- K₂Zn₃O₄ [No. 15]: r2SCAN square root of the a-axis mean-square displacement of K at 298 K 0.128 angstrom, rms displacement of K along the b axis at 298 K 0.124 angstrom, rms thermal displacement of K atoms parallel to c at 298 K 0.125 angstrom, square root of the a-axis mean-square displacement of Zn at 298 K 0.094 angstrom, rms displacement of Zn along the b axis at 298 K 0.091 angstrom, rms thermal displacement of Zn atoms parallel to c at 298 K 0.089 angstrom
- Ca10(O2)(PO4)6 [P-3]: r2SCAN rms thermal displacement of Ca atoms parallel to c at 298 K 0.078 angstrom, root mean square atomic displacement (Ca, ⊥ c, 298 K) 0.091 angstrom, rms thermal displacement of P atoms parallel to c at 298 K 0.070 angstrom, root mean square atomic displacement (P, ⊥ c, 298 K) 0.071 angstrom, rms thermal displacement of O atoms parallel to c at 298 K 0.101 angstrom, root mean square atomic displacement (O, ⊥ c, 298 K) 0.104 angstrom
- CaInF₅ [No. 15]: r2SCAN square root of the a-axis mean-square displacement of Ca at 298 K 0.090 angstrom, rms displacement of Ca along the b axis at 298 K 0.095 angstrom, rms thermal displacement of Ca atoms parallel to c at 298 K 0.108 angstrom, square root of the a-axis mean-square displacement of In at 298 K 0.083 angstrom, rms displacement of In along the b axis at 298 K 0.089 angstrom, rms thermal displacement of In atoms parallel to c at 298 K 0.084 angstrom
- Cs₂V₂O₆·H₂O [No. 57]: r2SCAN square root of the a-axis mean-square displacement of Cs at 298 K 0.168 angstrom, rms displacement of Cs along the b axis at 298 K 0.167 angstrom, rms thermal displacement of Cs atoms parallel to c at 298 K 0.184 angstrom, square root of the a-axis mean-square displacement of V at 298 K 0.151 angstrom, rms displacement of V along the b axis at 298 K 0.147 angstrom, rms thermal displacement of V atoms parallel to c at 298 K 0.114 angstrom
- CH₅B₉Br₅Cs [No. 129]: r2SCAN+rVV10 rms thermal displacement of H atoms parallel to c at 298 K 0.212 angstrom, root mean square atomic displacement (H, ⊥ c, 298 K) 0.228 angstrom, rms thermal displacement of Br atoms parallel to c at 298 K 0.193 angstrom, root mean square atomic displacement (Br, ⊥ c, 298 K) 0.184 angstrom
- Bi2(SeO3)3 [P21/c]: r2SCAN square root of the a-axis mean-square displacement of O at 298 K 0.123 angstrom, rms displacement of O along the b axis at 298 K 0.123 angstrom, rms thermal displacement of O atoms parallel to c at 298 K 0.129 angstrom
- Ba₂Zn₂P₂O [No. 12]: r2SCAN square root of the a-axis mean-square displacement of Ba at 298 K 0.094 angstrom, rms displacement of Ba along the b axis at 298 K 0.099 angstrom, rms thermal displacement of Ba atoms parallel to c at 298 K 0.098 angstrom, square root of the a-axis mean-square displacement of Zn at 298 K 0.094 angstrom, rms displacement of Zn along the b axis at 298 K 0.090 angstrom, rms thermal displacement of Zn atoms parallel to c at 298 K 0.107 angstrom
- CuZn₂GaTe₄ [No. 121]: r2SCAN+rVV10 rms thermal displacement of Cu atoms parallel to c at 298 K 0.126 angstrom, root mean square atomic displacement (Cu, ⊥ c, 298 K) 0.125 angstrom, rms thermal displacement of Zn atoms parallel to c at 298 K 0.119 angstrom, root mean square atomic displacement (Zn, ⊥ c, 298 K) 0.121 angstrom, rms thermal displacement of Ga atoms parallel to c at 298 K 0.106 angstrom, root mean square atomic displacement (Ga, ⊥ c, 298 K) 0.108 angstrom
- FeTh₂S₅ [No. 15]: r2SCAN square root of the a-axis mean-square displacement of S at 298 K 0.086 angstrom, rms displacement of S along the b axis at 298 K 0.094 angstrom, rms thermal displacement of S atoms parallel to c at 298 K 0.090 angstrom
- Ag₂ZnGeS₄ [No. 31]: r2SCAN square root of the a-axis mean-square displacement of Ag at 298 K 0.200 angstrom, rms displacement of Ag along the b axis at 298 K 0.152 angstrom, rms thermal displacement of Ag atoms parallel to c at 298 K 0.150 angstrom, square root of the a-axis mean-square displacement of Zn at 298 K 0.120 angstrom, rms displacement of Zn along the b axis at 298 K 0.124 angstrom, rms thermal displacement of Zn atoms parallel to c at 298 K 0.124 angstrom
- Sc3SiSe2 [C2/c]: r2SCAN square root of the a-axis mean-square displacement of Se at 298 K 0.078 angstrom, rms displacement of Se along the b axis at 298 K 0.077 angstrom, rms thermal displacement of Se atoms parallel to c at 298 K 0.079 angstrom
- Na₂LiY₃Se₆ [No. 12]: r2SCAN+rVV10 square root of the a-axis mean-square displacement of Y at 298 K 0.086 angstrom, rms displacement of Y along the b axis at 298 K 0.086 angstrom, rms thermal displacement of Y atoms parallel to c at 298 K 0.103 angstrom, square root of the a-axis mean-square displacement of Se at 298 K 0.093 angstrom, rms displacement of Se along the b axis at 298 K 0.093 angstrom, rms thermal displacement of Se atoms parallel to c at 298 K 0.096 angstrom
- Mg2MnO4 [Cmmm]: r2SCAN+U square root of the a-axis mean-square displacement of Mg at 298 K 0.072 angstrom, rms displacement of Mg along the b axis at 298 K 0.076 angstrom, rms thermal displacement of Mg atoms parallel to c at 298 K 0.063 angstrom, square root of the a-axis mean-square displacement of Mn at 298 K 0.059 angstrom, rms displacement of Mn along the b axis at 298 K 0.051 angstrom, rms thermal displacement of Mn atoms parallel to c at 298 K 0.048 angstrom
- Bi₂NiGaO₆ [No. 146]: r2SCAN+U rms thermal displacement of O atoms parallel to c at 298 K 0.087 angstrom, root mean square atomic displacement (O, ⊥ c, 298 K) 0.083 angstrom
- Ag₂BeSiTe₄ [No. 82]: r2SCAN+rVV10 rms thermal displacement of Te atoms parallel to c at 298 K 0.124 angstrom, root mean square atomic displacement (Te, ⊥ c, 298 K) 0.113 angstrom
- K₃Cr₁₁S₁₈ [No. 12]: r2SCAN square root of the a-axis mean-square displacement of S at 298 K 0.080 angstrom, rms displacement of S along the b axis at 298 K 0.076 angstrom, rms thermal displacement of S atoms parallel to c at 298 K 0.083 angstrom
- ScFeGe [No. 189]: r2SCAN rms thermal displacement of Sc atoms parallel to c at 298 K 0.082 angstrom, root mean square atomic displacement (Sc, ⊥ c, 298 K) 0.080 angstrom, rms thermal displacement of Fe atoms parallel to c at 298 K 0.080 angstrom, root mean square atomic displacement (Fe, ⊥ c, 298 K) 0.075 angstrom, rms thermal displacement of Ge atoms parallel to c at 298 K 0.066 angstrom, root mean square atomic displacement (Ge, ⊥ c, 298 K) 0.080 angstrom
- AgCuAl₂S₄ [No. 121]: r2SCAN rms thermal displacement of S atoms parallel to c at 298 K 0.096 angstrom, root mean square atomic displacement (S, ⊥ c, 298 K) 0.098 angstrom
- MgCr₅S₈ [No. 119]: r2SCAN rms thermal displacement of Mg atoms parallel to c at 298 K 0.103 angstrom, root mean square atomic displacement (Mg, ⊥ c, 298 K) 0.089 angstrom, rms thermal displacement of Cr atoms parallel to c at 298 K 0.091 angstrom, root mean square atomic displacement (Cr, ⊥ c, 298 K) 0.078 angstrom, rms thermal displacement of S atoms parallel to c at 298 K 0.086 angstrom, root mean square atomic displacement (S, ⊥ c, 298 K) 0.082 angstrom
- Sr2HoRuO6 [P21/c]: r2SCAN square root of the a-axis mean-square displacement of Sr at 298 K 0.086 angstrom, rms displacement of Sr along the b axis at 298 K 0.089 angstrom, rms thermal displacement of Sr atoms parallel to c at 298 K 0.087 angstrom, square root of the a-axis mean-square displacement of Ho at 298 K 0.061 angstrom, rms displacement of Ho along the b axis at 298 K 0.060 angstrom, rms thermal displacement of Ho atoms parallel to c at 298 K 0.062 angstrom
- CaVO₂ [No. 166]: r2SCAN+U rms thermal displacement of Ca atoms parallel to c at 298 K 0.069 angstrom, root mean square atomic displacement (Ca, ⊥ c, 298 K) 0.063 angstrom, rms thermal displacement of V atoms parallel to c at 298 K 0.061 angstrom, root mean square atomic displacement (V, ⊥ c, 298 K) 0.061 angstrom, rms thermal displacement of O atoms parallel to c at 298 K 0.069 angstrom, root mean square atomic displacement (O, ⊥ c, 298 K) 0.069 angstrom
- TiO(IO₃)₂ [No. 36]: r2SCAN+rVV10 square root of the a-axis mean-square displacement of Ti at 298 K 0.076 angstrom, rms displacement of Ti along the b axis at 298 K 0.086 angstrom, rms thermal displacement of Ti atoms parallel to c at 298 K 0.063 angstrom, square root of the a-axis mean-square displacement of I at 298 K 0.087 angstrom, rms displacement of I along the b axis at 298 K 0.103 angstrom, rms thermal displacement of I atoms parallel to c at 298 K 0.075 angstrom
- V₃SiC [No. 63]: r2SCAN square root of the a-axis mean-square displacement of V at 298 K 0.054 angstrom, rms displacement of V along the b axis at 298 K 0.063 angstrom, rms thermal displacement of V atoms parallel to c at 298 K 0.058 angstrom, square root of the a-axis mean-square displacement of Si at 298 K 0.062 angstrom, rms displacement of Si along the b axis at 298 K 0.062 angstrom, rms thermal displacement of Si atoms parallel to c at 298 K 0.058 angstrom
- Tl₂SiS₃ [No. 2]: r2SCAN+rVV10 square root of the a-axis mean-square displacement of Tl at 298 K 0.204 angstrom, rms displacement of Tl along the b axis at 298 K 0.187 angstrom, rms thermal displacement of Tl atoms parallel to c at 298 K 0.180 angstrom, square root of the a-axis mean-square displacement of Si at 298 K 0.149 angstrom, rms displacement of Si along the b axis at 298 K 0.131 angstrom, rms thermal displacement of Si atoms parallel to c at 298 K 0.123 angstrom
- Rb₂SnO₂ [No. 19]: r2SCAN square root of the a-axis mean-square displacement of O at 298 K 0.131 angstrom, rms displacement of O along the b axis at 298 K 0.126 angstrom, rms thermal displacement of O atoms parallel to c at 298 K 0.155 angstrom
- CsScGeS₃ [No. 11]: r2SCAN+rVV10 square root of the a-axis mean-square displacement of Cs at 298 K 0.135 angstrom, rms displacement of Cs along the b axis at 298 K 0.123 angstrom, rms thermal displacement of Cs atoms parallel to c at 298 K 0.158 angstrom, square root of the a-axis mean-square displacement of Sc at 298 K 0.110 angstrom, rms displacement of Sc along the b axis at 298 K 0.086 angstrom, rms thermal displacement of Sc atoms parallel to c at 298 K 0.105 angstrom
- NaMn(SCN)₃·3H₂O [No. 147]: r2SCAN+rVV10 rms thermal displacement of S atoms parallel to c at 298 K 0.166 angstrom, root mean square atomic displacement (S, ⊥ c, 298 K) 0.156 angstrom
- W₃O₈ [No. 55]: r2SCAN+U square root of the a-axis mean-square displacement of W at 298 K 0.054 angstrom, rms displacement of W along the b axis at 298 K 0.061 angstrom, rms thermal displacement of W atoms parallel to c at 298 K 0.051 angstrom, square root of the a-axis mean-square displacement of O at 298 K 0.078 angstrom, rms displacement of O along the b axis at 298 K 0.084 angstrom, rms thermal displacement of O atoms parallel to c at 298 K 0.079 angstrom
- WCl3 [P1]: r2SCAN+U+rVV10 square root of the a-axis mean-square displacement of W at 298 K 0.116 angstrom, rms displacement of W along the b axis at 298 K 0.110 angstrom, rms thermal displacement of W atoms parallel to c at 298 K 0.110 angstrom, square root of the a-axis mean-square displacement of Cl at 298 K 0.144 angstrom, rms displacement of Cl along the b axis at 298 K 0.135 angstrom, rms thermal displacement of Cl atoms parallel to c at 298 K 0.136 angstrom
- MgZnSi2As4 [I-4]: r2SCAN rms thermal displacement of Mg atoms parallel to c at 298 K 0.116 angstrom, root mean square atomic displacement (Mg, ⊥ c, 298 K) 0.106 angstrom, rms thermal displacement of Zn atoms parallel to c at 298 K 0.112 angstrom, root mean square atomic displacement (Zn, ⊥ c, 298 K) 0.108 angstrom, rms thermal displacement of Si atoms parallel to c at 298 K 0.085 angstrom, root mean square atomic displacement (Si, ⊥ c, 298 K) 0.087 angstrom
- Ba₂LaAlTe₅ [No. 36]: r2SCAN+rVV10 square root of the a-axis mean-square displacement of Ba at 298 K 0.105 angstrom, rms displacement of Ba along the b axis at 298 K 0.141 angstrom, rms thermal displacement of Ba atoms parallel to c at 298 K 0.126 angstrom, square root of the a-axis mean-square displacement of La at 298 K 0.099 angstrom, rms displacement of La along the b axis at 298 K 0.124 angstrom, rms thermal displacement of La atoms parallel to c at 298 K 0.118 angstrom
- Cu2ScInO4 [P-3m1]: r2SCAN rms thermal displacement of Cu atoms parallel to c at 298 K 0.067 angstrom, root mean square atomic displacement (Cu, ⊥ c, 298 K) 0.133 angstrom, rms thermal displacement of Sc atoms parallel to c at 298 K 0.092 angstrom, root mean square atomic displacement (Sc, ⊥ c, 298 K) 0.066 angstrom, rms thermal displacement of In atoms parallel to c at 298 K 0.089 angstrom, root mean square atomic displacement (In, ⊥ c, 298 K) 0.065 angstrom